Simulation summary

| formula | system | theory | remark | result |
|---|---|---|---|---|
| a shorted capacitor of polar (Pca21) Hf0.5Zr0.5O2 (001) between Ti-ended TiN(111) electrodes | 8 cation planes thick, ordered alloy, rock-salt TiN strained to fit the film, abrupt single-domain model, polarization counted from cubic fluorite, with W in place of the metal of the electrode's first plane at its top interface, polarized toward the top interface, planes counted from the interface that the polarization points away from | r2SCAN+rVV10 | not checked against measurements | g(EF) for cation layer 7 0.0036 per eV per cation; g(EF) for cation layer 8 0.065 per eV per cation |
| short-circuited TiN(111)/Al0.67Sc0.33N(0001)/TiN(111) capacitor with a wurtzite film and Ti-terminated electrodes | 8 cation planes thick, ordered alloy with zigzag chains of the rarer cation, rock-salt TiN strained to fit the film, abrupt single-domain model, with Al in place of all the outermost cations at its top interface, polarized away from the top interface, planes counted from the interface that the polarization points away from | r2SCAN+rVV10 | not checked against measurements; the electrode is strained by up to 5.6% | g(EF) for cation layer 7 0.0072 per eV per cation; g(EF) for cation layer 8 0.024 per eV per cation |
| short-circuited CoSi2(111)/Ga0.67Sc0.33N(0001)/CoSi2(111) capacitor with a wurtzite film and Si-terminated electrodes | 8 cation planes thick, ordered alloy with zigzag chains of the rarer cation, fluorite-type CoSi2 strained to fit the film, abrupt single-domain model, planes counted from the interface that the polarization points away from | r2SCAN+rVV10 | not checked against measurements | g(EF) for cation layer 7 0.0082 per eV per cation; g(EF) for cation layer 8 0.079 per eV per cation |
| shorted wurtzite-Al0.67Sc0.33N (0001) capacitor with W(110) as the lower and Al(111) as the upper electrode | 8 cation planes thick, ordered alloy with zigzag chains of the rarer cation, bcc W and fcc Al strained to fit the film, abrupt single-domain model, polarized toward the top interface, planes counted from the interface that the polarization points away from | r2SCAN+rVV10 | not checked against measurements | g(EF) for cation layer 7 0.0079 per eV per cation; g(EF) for cation layer 8 0.062 per eV per cation |
| TiB2/o-Hf0.5Zr0.5O2/TiB2 stack in short circuit ((001)-oriented Pca2_1 film, Ti-terminated (0001) electrodes) | 8 cation planes thick, ordered alloy, AlB2-type TiB2 strained to fit the film, abrupt single-domain model, polarization counted from cubic fluorite, polarized from bottom to top, with one O moved from the film's outermost layer into the electrode at the top interface, one per 79 Å², neutral cell, planes counted from the interface that the polarization points away from | r2SCAN+rVV10 | not checked against measurements | g(EF) for cation layer 7 0.19 per eV per cation; g(EF) for cation layer 8 0.27 per eV per cation |
| a shorted capacitor of tetragonal (P4mm) PbZr0.5Ti0.5O3 (001) between Rh(001) electrodes | 17 cation planes thick, ending in (Zr,Ti)O2, ordered alloy, fcc Rh strained to fit the film, abrupt single-domain model, planes counted from the interface that the polarization points away from | r2SCAN+rVV10 | not checked against measurements; the electrode is strained by up to 6.0% | g(EF) for cation layer 7 3.7e-06 per eV per cation; g(EF) for cation layer 8 5.5e-07 per eV per cation; g(EF) for cation layer 9 5.9e-07 per eV per cation; g(EF) for cation layer 10 1.6e-06 per eV per cation; g(EF) for cation layer 11 8.2e-06 per eV per cation; g(EF) for cation layer 12 2.2e-05 per eV per cation |
| short-circuited TaN(111)/Al0.86Sc0.14N(0001)/TaN(111) capacitor with a wurtzite film and N-terminated electrodes | 8-cation-plane alloy film, zigzag-chain minority-cation order, TaN (rock salt) strained to match, abrupt contacts, single-domain state, planes indexed from the contact P points away from | r2SCAN+rVV10 | not checked against measurements; an electrode reconstructed | g(EF) for cation layer 7 0.00038 per eV per cation; g(EF) for cation layer 8 0.0023 per eV per cation |